DFT results

Crystal & Space group & System & measured & Functional & Remark & Result \\
\hline
BaAgInP$_2$ & C2/m & - & - & r2SCAN+D4 & - & mean atomic volume 26.3 A^3/atom \\
Cd$_3$Hg$_9$S$_{10}$Se$_2$ & Pm & - & - & PET-OMAD-S (machine-learned potential) & - & polycrystalline shear wave velocity 1.420 km/s; Debye temperature from elastic constants 161.8 K \\
TiTa$_2$C$_2$ & C2/c & O incorporated on the C sublattice (O$_{\mathrm{C}}$), 1 in 12 & - & hybrid DFT (HSE06) & - & ΔE$_{sub}$ -2.01 eV \\
Hf4Ni4Si5Ge3 & Cm & - & - & DFT-PBEsol & - & mean bond length at the Si site for 3-fold coordination 2.283 Å; mean bond length at the Ge site for 3-fold coordination 2.314 Å \\
TiNb2TaC4 & P4/mmm & - & - & MACE-MPA-0 (machine-learned potential) & - & elastic stiffness coefficient c$_{44}$ 171.7 GPa; Poisson's ratio from the Hill-averaged bulk and shear moduli 0.242 \\
Sr$_3$Ti$_2$RuO$_9$ & P-3m1 & - & - & r2SCAN+rVV10 & - & near-Fermi-level density of states (DOS, window half-width ≈ 0.4 eV) 0.150 states/eV per atom; spin polarisation in the vicinity of the Fermi level -97.89 %; maximum site-projected spin moment 1.245 μB \\
BaSi$_2$ & P6/mmm & neutral Zn in an interstitial position (Zn$_{\mathrm{i}}$), 36-atom cell & - & r2SCAN+SOC & - & near-Fermi-level density of states (DOS, window half-width ≈ 0.4 eV) 0.476 states/eV per atom \\
ThSe & - & (110)-oriented film, about 10 Å thick & - & DFT-PBEsol & - & work function 2.67 eV \\
Rb4TeSSe4 & Cm & - & - & SG4 & - & hole effective mass m$_h$* harmonically averaged over directions 1.571 m_0; modulus of rigidity (Hill average) 8.56 GPa; Young's modulus (Voigt–Reuss–Hill average) 21.34 GPa; ω$_{max}$(Γ) of the simulation cell 328.0 cm^-1; Poisson's ratio from the Hill-averaged bulk and shear moduli 0.246; aggregate compressional wave velocity V$_P$ 2.503 km/s \\
BaVSnF$_6$ & P1 & neutral Ba self-interstitial (Ba$_{\mathrm{i}}$), 27-atom cell & - & DFT-PBEsol & - & total magnetic moment per cell 7 μB; maximum site-projected spin moment 2.024 μB \\
Ga$_3$Al$_2$P$_2$Sb$_3$ & R3m & neutral Sb-on-Ga antisite defect (Sb$_{\mathrm{Ga}}$) (next to 1 P and 3 Sb), 30-atom cell, from the pure elements & - & hybrid DFT (HSE06) & doubtful: it includes the strain energy of another functional's geometry & E$_f$ 2.51 eV \\
ordered Sr$_{0.25}$Ca$_{0.75}$O$_3$ & C2 & - & - & hybrid DFT (HSE06) & - & mean atomic volume 12.8 A^3/atom \\
Rh$_2$Pt$_7$ & P-31m & - & - & optB88-vdW & - & calculated energy gap 0.00 eV \\
LiFeHfTiO$_6$ & R3 & - & - & DFT-PBEsol & - & formation energy from the elements -2.58 eV atom⁻¹ \\
NiAg$_2$Zn$_5$ & I4/mmm & - & - & DFT (r2SCAN) & - & near-Fermi-level density of states (DOS, window half-width ≈ 0.4 eV) 0.263 states/eV per atom \\
InGaTe & P3m1 & (11-20) facet, 8.3 Å film & - & hybrid DFT (HSE06) & - & near-Fermi-level density of states (DOS, window half-width ≈ 0.2 eV) 0.159 states/eV per atom \\
CsCdAs & P4/nmm & - & - & DFT-PBEsol & - & formation energy from the elements -0.43 eV atom⁻¹ \\
BaCu$_2$Sb$_2$ & P4/nmm & - & - & DFT-PBEsol & - & near-Fermi-level density of states (DOS, window half-width ≈ 0.2 eV) 0.351 states/eV per atom \\
Mg$_4$Ag$_5$Bi & P4/mmm & (110) facet, 4.8 Å film & - & DFT (r2SCAN) & - & work function 3.82 eV \\
CuPtSb & Cmce & (010) surface, 12.0 Å film & - & HSE12s & doubtful: it includes the strain energy of another functional's geometry & surface energy 0.99 J/m² \\
Al$_4$BN$_4$P & Cm & - & - & TM & doubtful: it includes the strain energy of another functional's geometry & formation energy from the elements -0.86 eV atom⁻¹ \\
Ba4N2HBr & R-3m & (11-20) surface, 4.0 Å film & - & TM & - & electron affinity (EA) 1.32 eV \\
Sc$_2$HfP$_2$ & P4/mbm & - & - & DFT-PBEsol & - & mean atomic volume 17.2 A^3/atom \\
Te & P2$_1$2$_1$2$_1$ & (010) facet, 12.7 Å film & Te (P3121): electron affinity 4.44 eV (298 K) & HISS+SOC & - & electron affinity (EA) 4.20 eV \\